La3 Pd4 Sn7 [C2/m] by r2SCAN => elastic constant C46 3.8 GPa
Bi1 Hf2 Ta1 [P4/mmm] by r2SCAN => ΔEf -0.09 eV atom⁻¹